Q: What does r2SCAN on HSE06 geometries give for the N<sub>O</sub> defect in rutile germanium(IV) oxide (charge +2, spin 1/2, about C1 symmetry, nucleus: Ge with 5 O at 1.76 to 2.18 Å and 1 N at 1.86 Å, 1.86 Å from the atom with the most spin) (remark: this charge is never the stable one; the sign means little, as η is near 1)?
A: The quadrupole coupling eQVzz/h of ⁷³Ge is 32.2 MHz.

Q: What does HSE06 give for Ge on Al's site in alpha-Al2O3 [R-3c] (charge 0, spin 1/2, about C3 symmetry, nucleus: Ge with 6 O at 1.97 to 2.12 Å, part of the defect and with the most spin) (remark: this charge is never the stable one)?
A: The quadrupole coupling eQVzz/h of ⁷³Ge is -13.2 MHz, the field-gradient asymmetry η is 0.00, the net spin on the atom (in its Voronoi cell) is 0.391 electrons, the net s spin on the atom (in its PAW sphere) is 0.429 electrons, the net p spin on the atom (in its PAW sphere) is -0.004 electrons and the net d spin on the atom (in its PAW sphere) is -0.001 electrons.

Task: estimate the DD-PBE0 on HSE06 geometries result for the (V<sub>Ga</sub>–Ge<sub>Ga</sub>) defect complex in beta-gallium sesquioxide [C2/m] (charge 0, spin 1, on the Ga site with 4 O at a mean 1.84 Å and the Ga site with 4 O at a mean 1.84 Å, about C2h symmetry, nucleus: Ge with 6 O at 1.90 to 1.93 Å, part of the defect, 3.72 Å from the atom with the most spin).
Answer: quadrupole coupling eQVzz/h of ⁷³Ge -14.1 MHz and net spin on the atom (in its Voronoi cell) 0.000 electrons

Task: estimate the HSE06 result for the (H<sub>i</sub>–Ge<sub>Si</sub>) defect complex in β-trisilicon tetranitride [P6<sub>3</sub>/m] (charge 0, spin 1/2, about Cs symmetry, nucleus: Ge with 3 N at 1.85 to 1.88 Å, part of the defect and with the most spin) (remark: this charge is never the stable one).
Answer: quadrupole coupling eQVzz/h of ⁷³Ge 15.4 MHz, field-gradient asymmetry η 0.25, net spin on the atom (in its Voronoi cell) 0.517 electrons, net s spin on the atom (in its PAW sphere) 0.157 electrons, net p spin on the atom (in its PAW sphere) 0.185 electrons and net d spin on the atom (in its PAW sphere) 0.007 electrons

Q: What does r2SCAN on HSE06 geometries give for the (O<sub>i</sub>–Ge<sub>Si</sub>) defect complex in quartz (silicon(IV) oxide) [P3<sub>2</sub>21] (charge +1, spin 1/2, about C1 symmetry, nucleus: Ge with 4 O at 1.69 to 1.93 Å, part of the defect, 1.93 Å from the atom with the most spin)?
A: The quadrupole coupling eQVzz/h of ⁷³Ge is -84.3 MHz and the net spin on the atom (in its Voronoi cell) is -0.004 electrons.